Calculated properties

crystal	symmetry	system	experimental value	method	remark	result
AlIn3N3As	Pm, #6	P_{As}, 1-in-4 replacement	-	r²SCAN	doubtful: the cells may differ in a second way, such as a distortion that only some of them made, so their differences needn't come from the stated change	DOS near E_F (about ±0.4 eV) 0.053 states/eV per atom
Ta3ZrC4	R-3m, #166	V_{Ta}^{0} (site 1 of 2), supercell size: 32 atoms	-	r²SCAN	-	DOS near E_F (about ±0.4 eV) 0.247 states/eV per atom
Ca2 O4 Sn1	Pbam, No. 55	Re-on-Sn substitution, 1 out of 4	undoped Ca2 O4 Sn1 (Pbam): band gap 5.05 eV	LDA	doubtful: the moment doesn't fit the electron count, so bands are partly filled on this k-mesh	theoretical maximum gap around the Fermi energy 1.719 eV; theoretical energy gap between occupied and unoccupied states 0.000 eV
BiLaO4	C2/c, #15	(001) surface plane, d_slab = 8.3 Å	-	LDA	doubtful: it includes the strain energy of another functional's geometry	surface energy 1.12 J/m^2
Pd3CoFe2	P4/mmm, #123	(110) surface plane, d_slab = 11.2 Å	-	HSE06	-	magnetic moment per atom 1.63 Bohr magnetons per atom
AuLaSrSTe2	Cmcm, #63	K_{Sr}, 1-in-6 replacement	-	r²SCAN	doubtful: the cells may differ in a second way, such as a distortion that only some of them made, so their differences needn't come from the stated change	substitution energy E_sub 2.13 eV
MgAuZn2	I4/mmm	-	-	PBEsol	-	elastic tensor component C13 80.08 GPa; elastic tensor component C33 118.3 GPa; elastic tensor component C44 50.39 GPa; VRH Poisson's ratio 0.337; polycrystalline P-wave velocity 3.895 km s⁻¹; polycrystalline shear wave velocity 1.932 km s⁻¹
InAgMgSe3	Cm, #8	(010) surface plane, d_slab = 8.5 Å	-	HSE06	-	ionization potential 6.37 eV
InPO4	I-4	(100) surface, 5.2 Å film	-	r²SCAN	doubtful: it includes the strain energy of another functional's geometry	surface energy 0.34 J/m^2
AlCd2AgS4	I-42m, #121	Hg_{Al}, 1-in-4 replacement	-	PBEsol	doubtful	M_tot per cell 0.401 Bohr magnetons; maximum spin magnetic moment on a single atom 0.051 Bohr magnetons
Sn5S6Se4	P3m1	neutral S-on-Se antisite (site 2 of 4), 45-atom cell, from the pure elements	-	PBEsol+D3	doubtful: it includes the strain energy of another functional's geometry	defect formation energy -0.33 eV
Ru2Mo4NbTi	R-3m, #166	(11-20) surface plane, d_slab = 11.0 Å	-	PBEsol	-	DOS near E_F (about ±0.2 eV) 1.037 states/eV per atom
TaHfS2Se2	C2/m, #12	P_{S}, 1-in-12 replacement	-	HSE06+D3(BJ)	-	substitution energy E_sub 1.60 eV
BiPb2ScO6	P21/c, #14	(010) surface plane, d_slab = 5.8 Å	-	LDA	-	ionization potential 5.59 eV
Tl2KBr3	Immm, #71	-	-	PET-OMat-S (machine-learned potential)	without LO-TO splitting	highest optical phonon frequency at Γ 104 1/cm
Co9Ir15Ru10Cu2	P3, #143	distant pair	-	CHGNet 0.3.0 (machine-learned potential)	-	pair interaction energy (negative = attractive) 0.034 eV
MoTaHf2Si2	Pmn21, #31	(100) surface plane, d_slab = 5.3 Å	-	LDA	-	electron work function 4.15 eV
Ir2BaBP	I4mm, #107	V_{P}^{0}, 25-atom cell, chemical potentials of the pure elements	-	PBEsol	-	defect formation energy 2.99 eV
GaCuSeTe	I212121, #24	-	-	PBEsol	-	V/N 24.2 Å³ per atom
Ni2Sr2Sb2N	P-1, #2	-	-	r²SCAN	-	lattice parameter a 4.131 Å; lattice constant b 6.606 Å; lattice parameter c 6.493 Å; D_calc 5.997 g/cm^3; nearest-neighbor distance averaged over all atoms 2.259 Å; average bond length from Sb to its 3 closest atoms 2.548 Å
ThHfCa2Br12	Pmm2, #25	-	-	rVV10	-	conduction-band effective mass 1.15 mₑ
Ag2CaGeSi	I4mm, #107	(100) surface plane, d_slab = 6.4 Å	-	PBEsol	-	DOS near E_F (about ±0.2 eV) 0.357 states/eV per atom
AmOCl	P4/nmm, #129	(100) surface plane, d_slab = 5.9 Å	-	r²SCAN	-	magnetic moment per atom 2.00 Bohr magnetons per atom
Ni2Fe2Mn	P4/mmm, #123	-	-	PBEsol	doubtful: it relaxed to a cell whose proportions differ from the given one's by over 8%; without LO-TO splitting	highest optical phonon frequency at Γ 292 1/cm